Simulation summary

Within DFT (r2SCAN), the 121Sb Mössbauer spectrum of Ba2Pd4PtSb3 (space group P-4m2) is found to have a mean isomer shift δ with respect to InSb of 0.72 mm/s.

Within r2SCAN+rVV10, the 121Sb Mössbauer spectrum of PbSb4S7 (space group P2_1/m) is found to have a mean isomer shift δ with respect to InSb of -6.01 mm/s.